{"compound": "Ca₃CdS₄", "space_group": "Pm3̄m", "method": "G0W0@r2SCAN", "lowest direct Eg^QP (G0W0 from r2SCAN) [eV]": 1.98, "ΔEg (direct minus fundamental, G0W0 from r²SCAN) [eV]": 0.40}
{"compound": "K₂ZnO₂", "space_group": "Ibam", "system": "start: r²SCAN", "method": "G0W0@r2SCAN", "lowest direct Eg^QP (G0W0 from r2SCAN) [eV]": 4.50, "ΔEg (direct minus fundamental, G0W0 from r²SCAN) [eV]": 0.00}
{"compound": "ordered Mg₀.₂₅Hg₀.₅Cd₀.₂₅S", "space_group": "P4̄m2", "system": "start: r²SCAN", "method": "G0W0@r2SCAN", "lowest direct Eg^QP (G0W0 from r2SCAN) [eV]": 1.17, "ΔEg (direct minus fundamental, G0W0 from r²SCAN) [eV]": 0.00}
{"compound": "Al₄GeAs₄O₁₈", "space_group": "Cmm2", "method": "G0W0@r2SCAN", "lowest direct Eg^QP (G0W0 from r2SCAN) [eV]": 3.97, "ΔEg (direct minus fundamental, G0W0 from r²SCAN) [eV]": 0.00}